Computed values

InGaZnO4 with an amorphous structure, reaction In-O + H2O → In-OH + H-O of one molecule with one In-O bond, at one 2.27 Å bond picked as typical, with the attacked In bonded to 6 O, and the leaving O to 2 Ga, 1 Zn and 1 In at angles of 95°, 96° and 96° to the bond by r2SCAN+rVV10 (remark: this method missed its lab check on reaction energies; a learned potential made the glass; other bonds change too; the search is unsure in glasses with a metal; the attacked bond doesn't fully break) -> ΔrG at 25 °C and gas partial pressures of 1 bar each 1.14 eV, ΔrG at 400 °C and gas partial pressures of 1 bar each 1.77 eV, ΔrG at 900 °C and gas partial pressures of 1 bar each 2.57 eV
TiN/o-Hf0.5Zr0.5O2/TiN stack in short circuit ((001)-oriented Pca2_1 film, Ti-terminated (111) electrodes), 8 cation planes thick, ordered alloy, rock-salt TiN strained to fit the film, abrupt single-domain model, polarization counted from cubic fluorite, polarized from bottom to top, with one O vacancy between cation planes 4 and 5 from the bottom, on a site that is fourfold in the bulk, one per 79 Å², neutral cell, planes counted from the interface that the polarization points away from by r2SCAN+rVV10 (remark: not checked against measurements; the film became distorted at an interface) -> N(EF) in cation plane 1 0.23 per eV per cation, N(EF) in cation plane 2 0.014 per eV per cation, N(EF) in cation plane 3 0.0019 per eV per cation, N(EF) in cation plane 4 0.00048 per eV per cation, N(EF) in cation plane 5 0.0016 per eV per cation, N(EF) in cation plane 6 0.017 per eV per cation
anatase TiO2:Ga,P (1 Ga and 1 P at Ti sites, 16-formula-unit cell), lowest arrangement found, stress-free, space group P1 by r2SCAN+rVV10 (remark: not checked against measurements) -> relative contribution of O orbitals to the VB edge 0.96, normalised weight w_Ti at the conduction band edge 0.97
the reaction MoO2I2* → MoOI2* + O* on Mo(111) by r2SCAN+rVV10//rev-vdW-DF2 (remark: the same calculation in rev-vdW-DF2 missed its lab check; a bond is so stretched that an adsorbate may be little more than its pieces; it probably has a faster way to split) -> barrier height from the adsorbed reactant to the transition state 0.70 eV
reaction cyclo[CH(SiCl2)CHCHCHCH]* → (Cp)* + SiCl2* on Sc/Si-terminated ScSi(010) (axes c < a < b) by harmonic transition-state theory on r2SCAN+rVV10//rev-vdW-DF2 (remark: the same calculation in rev-vdW-DF2 missed its lab check on barriers; the program warned about an electronic state; the saddle is mainly another motion than the bond's breaking; further bonds break past the saddle) -> log10 of the rate constant of the forward reaction in s⁻¹ at 200 °C 7.8, log10 of the rate constant of the forward reaction in s⁻¹ at 300 °C 8.6, log10 of the rate constant of the forward reaction in s⁻¹ at 400 °C 9.1
SiHN(C(CH3)(NCH3))(CH3) adsorbed on Si-terminated IrSi(011) (axes b < a < c) by rev-vdW-DF2 (remark: this method missed its lab check) -> formation energy referenced to gas-phase CH4, NH3, SiH4 and H2 1.07 eV
an N dangling bond (backed by two Si) near the interface of SiO2 on Si3N4, 4.4 Å into the amorphous Si3N4 from interface 1 by TASK (remark: one site in one model; shallow levels aren't counted) -> preferred charge state for a Fermi level at the valence band top of amorphous Si3N4 0.00 e, thermodynamically stable charge state for EF at the a-Si3N4 CBM -1 e
WF3* → WF2* + F* on W(110) by RPBE//rev-vdW-DF2 (remark: this method puts whole depositions too far uphill) -> surface reaction energy ΔE, each adsorbate in its own cell 0.12 eV
gas-phase dissociation AsCl2(NEtMe) → AsCl2 + NEtMe by ωB97M-V//ωB97X-D3(BJ) (remark: not checked against measurements) -> energy required to break the bond at T = 0 K 2.53 eV
amorphous SiO2 with 4.1 Si-CH3 per nm², surface Si atom (bonded to 2 O and C, and to F of the adsorbate; 0.4 Å below the adsorbate-free surface's top heavy atom) beside reacted XeF2 (split into Xe (with no bond to the surface), CH3F (with CH3 from the slab, with no bond to the surface) and F (on Si)), coverage 0.69 per nm² by r2SCAN ΔSCF on r2SCAN+rVV10 geometries (remark: its lab check passed, but had no case like this; one small patch, and a learned potential made the glass; other products may be lower) -> binding energy Eb of the silicon 2p3/2 level with respect to the vacuum level of the surface without adsorbates (calibrated to one measured line) 107.82 eV, binding energy offset of the silicon 2p3/2 photoemission peak from the substrate's own peak -0.27 eV, Si 2p3/2 initial-state shift vs. the substrate line -0.49 eV, final-state contribution to the Si 2p3/2 core-level shift relative to the substrate peak 0.22 eV
nickel silicide NiSi (space group #62), interstitial sodium (Na_{i}) diffusion, axes b < a < c by PBEsol on r2SCAN geometries (remark: not checked against measurements) -> migration barrier Em (∥ [010]) 1.84 eV, activation energy for migration in three dimensions 2.01 eV, solution energy at the highest saddle point, relative to bulk Na 6.05 eV, ΔE (true interstitial − most stable form, on a host atom's site) 0.58 eV, interstitial migration energy Em along a path that never takes a substitutional site 1.85 eV
adsorbed OSiO on Ir(111) by rev-vdW-DF2 -> net QTAIM charge on the adsorbate -0.15 e, change in work function due to adsorption of one adsorbate per 1.03 nm² 0.16 eV, ω_max of the adsorbate (harmonic) 949 cm-1
Rh(C2H4)(acac)/Rh(111) adsorption system, acac: acetylacetonate by r2SCAN+rVV10//rev-vdW-DF2 (remark: the same calculation in rev-vdW-DF2 missed its lab check; the slab's lower magnetic state isn't used) -> formation energy (reference phases: Rh(s), CH4(g), H2O(g), H2(g)) 6.76 eV
reaction Hhfac* → hfac* + H* on Al-terminated θ-CuAl2(001), Hhfac: hexafluoroacetylacetone (enol), hfac: hexafluoroacetylacetonate by r2SCAN+rVV10//rev-vdW-DF2 (remark: the same calculation in rev-vdW-DF2 missed its lab check) -> barrier height from the adsorbed reactant to the transition state 0.69 eV, TS energy vs. gas-phase reactant -2.57 eV
clean Si(001)-2×1, reaction GeH4(g) → GeH3* + H* (dissociative adsorption) at neighbouring atoms of two dimers in one row (bare Ge and bare Ge), 2.36 nm² cell by transition-state theory on HSE06-D3(BJ)//r2SCAN+rVV10 (remark: r2SCAN+rVV10 missed its lab check on barriers; a state with two lone dangling bonds may have a lower, spin-polarized form) -> common logarithm of the rate constant in s⁻¹ for the adsorbed reactant to cross the barrier at 800 °C 9.0, common logarithm of the rate constant in s⁻¹ for the adsorbed reactant to cross the barrier at 1000 °C 9.4
H2O2 adsorbed on bare NiAl(110), coverage 1.08 per nm², intact by r2SCAN+rVV10 (remark: at best metastable, as a reacted form is lower in r2SCAN+rVV10) -> slab deformation energy 0.04 eV, adsorbate contribution to the deformation energy 0.04 eV, interaction energy of the deformed adsorbate and surface -0.84 eV, Ec^nl contribution to E_ads -0.16 eV, change in vibrational zero-point energy (ZPE) due to adsorption 0.01 eV, ω_max of the adsorbate (harmonic) 3555 cm-1
reaction Ru(CH3C(O)CHC(CH2)O)(acac)2* → Ru(acac)2* + CH3C(O)CHC(CH2)O* on Ru(0001), acac: acetylacetonate by rev-vdW-DF2 (remark: this method missed its lab check; close to its periodic image, so may depend on the cell's size; the barrier may be too low, as DFT didn't follow the whole path) -> barrier height from the adsorbed reactant to the transition state 0.59 eV
amorphous HfO2 on amorphous In3GaZn2O8, O atom (bonded to 3 Hf at 1.99 to 2.61 Å and 1 Ag at 2.35 Å; bonded to the added Ag; 1.2 Å into the amorphous HfO2 from the interface) at interstitial Ag (charge +1; 0.5 Å into the amorphous In3GaZn2O8 from the interface) in a stack by DFT-HSE06 (remark: one small model of the interface; includes a wider rearrangement of the stack; atoms move off their sites) -> ground-state IAO charge of O -0.83 e
unsupported 6-cation-layer Hf0.5Zr0.5O2 (001) slab cleaved from the monoclinic P21/c phase, Hf and Zr in alternate planes, with 1 × (3 O replaced by 2 N) on each face per 27 Å² cell by r2SCAN+rVV10 (remark: not checked against measurements) -> mean bond length of N bound to 4 cations (inside the film) 2.11 Å, mean Bader charge of N bound to 4 cations (inside the film) -1.64 e
zero-bias MIM junction of FE Hf0.5Zr0.5O2(001) (Pca2_1) with Mo(110) on both sides, 8 cation planes thick, ordered alloy, bcc Mo strained to fit the film, abrupt single-domain model, polarization counted from cubic fluorite, with 1/2 O removed for each outermost cation at its top interface, polarized toward the top interface by r2SCAN+rVV10 (remark: not checked against measurements) -> Pz(film center)/Pz(bulk) 91 %
gaseous MoCpH(CO)⁻, doublet, anion of: carbonyl(cyclopentadienyl)hydridomolybdenum by B2GP-PLYP-D3(BJ)//ωB97X-D3(BJ) (remark: a ground state's spin is unsure) -> electronic energy of the quartet relative to the doublet 0.37 eV
regular Si atom (as a self-trapping site) near the interface of monoclinic HfO2(001) on amorphous SiO2, 0.6 Å into the amorphous SiO2 from interface 1, at a site bonded to 4 O by DFT-HSE06 (remark: one site in one model; the carrier is trapped on other atoms nearby; this method missed its lab check) -> isotropic Hf-177 hyperfine coupling constant of the atom with the largest spin density, charge state -1 -37.5 MHz
gas-phase dissociative electron attachment e⁻ + SnMe2(NMe2) → SnMe(NMe2)⁻ + CH3 by r2SCAN-D4//ωB97X-D3(BJ) (remark: not checked against measurements) -> thermochemical onset at 0 K 0.62 eV
amorphous Ga-Zn oxide (Ga:Zn = 1:5), nearest metal to an H on metal at interstitial H (charge -1) by r2SCAN ΔSCF (remark: not checked against measurements; a learned potential made the glass; some sites include a lasting rearrangement of the glass; most sites probably have a lower form) -> Zn 2p XPS BE shift variability between sites where the probed atom is Zn (1 SD, n = 7) 0.21 eV